Computed values

formula	case	functional	result
gaseous SiF3(O2CH)⁺	doublet, cation of: trifluoro(formato)silane	ωB97X-D3(BJ)	net Hirshfeld charge on the Si atom 0.79 e; least positive Hirshfeld charge at a single F center -0.13 e; highest q_Hirshfeld among the F atoms -0.12 e; Hirshfeld charge on the formato ligand 0.58 e; Hirshfeld spin density on Si 0.01; minimum F atomic spin population (Hirshfeld) 0.00
gaseous SiF2(NH3)	name: amminedifluorosilicon	ωB97X-D3(BJ)	net Hirshfeld charge on the Si atom 0.18 e; per-atom F Hirshfeld charge -0.25 e; Hirshfeld charge of the ammine ligand 0.32 e
gaseous SiH(NH2)2⁺	singlet, cation of: diamidohydridosilicon	ωB97X-D3(BJ)	net Hirshfeld charge on the Si atom 0.74 e; Hirshfeld charge q of the H atom bonded only to the central Si 0.02 e; Hirshfeld q(NH2) per ligand 0.12 e
gaseous SiFClI2⁺	doublet, cation of: chlorofluorodiiodosilane	ωB97X-D3(BJ)	net Hirshfeld charge on the Si atom 0.42 e; net Hirshfeld charge on the F atom -0.13 e; net Hirshfeld charge on the Cl atom 0.04 e; per-atom I Hirshfeld charge 0.34 e; Hirshfeld spin density on Si 0.01; Hirshfeld spin density on F 0.00
gaseous SiF(OMe)2	name: fluorodimethoxosilicon	ωB97X-D3(BJ)	net Hirshfeld charge on the Si atom 0.46 e; net Hirshfeld charge on the F atom -0.20 e; Hirshfeld charge on each methoxy ligand -0.13 e; Hirshfeld spin density on Si 0.72; Hirshfeld spin density on F 0.07; Hirshfeld spin population ρs of each OCH₃ ligand 0.1
gaseous SiMe3(acac)⁻	doublet, anion of: (acetylacetonato)trimethylsilane	ωB97X-D3(BJ)	net Hirshfeld charge on the Si atom 0.40 e; least positive methyl ligand charge (Hirshfeld) -0.27 e; max. Hirshfeld charge on one Me ligand -0.20 e; Hirshfeld charge of the acetylacetonate ligand -0.73 e; Hirshfeld spin density on Si 0.02; Hirshfeld spin population on each methyl ligand 0
gaseous SiHBr2⁻	singlet, anion of: dibromosilyl radical	ωB97X-D3(BJ)	net Hirshfeld charge on the Si atom -0.14 e; net Hirshfeld charge on the H atom -0.14 e; per-atom Br Hirshfeld charge -0.36 e
gaseous SiCl2(NH2)⁺	singlet, cation of: amidodichlorosilicon	ωB97X-D3(BJ)	net Hirshfeld charge on the Si atom 0.66 e; per-atom Cl Hirshfeld charge 0.10 e; Hirshfeld charge of the amido ligand 0.14 e
gaseous SiCl3(dmae)⁺	doublet, cation of: trichloro(2-dimethylaminoethoxy)silane	ωB97X-D3(BJ)	net Hirshfeld charge on the Si atom 0.40 e; least positive Hirshfeld charge at a single Cl center -0.08 e; highest q_Hirshfeld among the Cl atoms -0.05 e; Hirshfeld charge on the 2-dimethylaminoethoxo ligand 0.78 e; Hirshfeld spin density on Si 0.00; Hirshfeld spin population ρ_spin of each Cl 0.00
gaseous SiH2(SMe2)⁺	doublet, cation of: (dimethyl sulfide)dihydridosilicon	ωB97X-D3(BJ)	net Hirshfeld charge on the Si atom 0.38 e; charge from Hirshfeld population analysis on each terminal H bound to the central Si -0.02 e; Hirshfeld charge on the dimethyl sulfide ligand 0.65 e; Hirshfeld spin density on Si 0.77; Hirshfeld spin population of each monatomic H ligand on the central Si 0.05; Hirshfeld spin population on the dimethyl sulfide ligand 0.12
gaseous SiMe3(NCO)	name: (isocyanato)trimethylsilane	ωB97X-D3(BJ)	net Hirshfeld charge on the Si atom 0.46 e; charge per CH3 ligand (Hirshfeld) -0.07 e; Hirshfeld charge on the isocyanato ligand -0.24 e
gaseous Si(vinyl)Cl	name: chloro(vinyl)silicon	ωB97X-D3(BJ)	net Hirshfeld charge on the Si atom 0.24 e; Hirshfeld charge on the vinyl group -0.08 e; net Hirshfeld charge on the Cl atom -0.15 e
gaseous Si(nPr)Cl2⁻	singlet, anion of: dichloro(propyl)silicon	ωB97X-D3(BJ)	net Hirshfeld charge on the Si atom -0.07 e; Hirshfeld charge on the propyl ligand -0.30 e; per-atom Cl Hirshfeld charge -0.32 e
gaseous Si(O)MeCl	name: chloro(methyl)oxosilicon	ωB97X-D3(BJ)	net Hirshfeld charge on the Si atom 0.54 e; net Hirshfeld charge on the O atom -0.47 e; Hirshfeld partial charge on the methyl (Me) ligand 0.01 e; net Hirshfeld charge on the Cl atom -0.08 e
gaseous SiF3Cl⁺	doublet, cation of: chlorotrifluorosilane	ωB97X-D3(BJ)	net Hirshfeld charge on the Si atom 0.79 e; per-atom F Hirshfeld charge -0.10 e; net Hirshfeld charge on the Cl atom 0.52 e; Hirshfeld spin density on Si 0.03; Hirshfeld spin population ρ_spin of each F 0.00; Hirshfeld spin density on Cl 0.95
gaseous SiCl(NH3)	name: amminechlorosilicon	ωB97X-D3(BJ)	net Hirshfeld charge on the Si atom -0.07 e; net Hirshfeld charge on the Cl atom -0.25 e; Hirshfeld charge of the ammine ligand 0.32 e; Hirshfeld spin density on Si 0.84; Hirshfeld spin density on Cl 0.10; Hirshfeld spin population on the NH3 ligand 0.07
gaseous SiHF2⁺	singlet, cation of: difluorosilyl radical	ωB97X-D3(BJ)	net Hirshfeld charge on the Si atom 1.06 e; net Hirshfeld charge on the H atom 0.08 e; per-atom F Hirshfeld charge -0.07 e
gaseous Si(vinyl)Cl3	name: trichloro(vinyl)silane	ωB97X-D3(BJ)	net Hirshfeld charge on the Si atom 0.36 e; Hirshfeld charge on the vinyl group -0.07 e; per-atom Cl Hirshfeld charge -0.10 e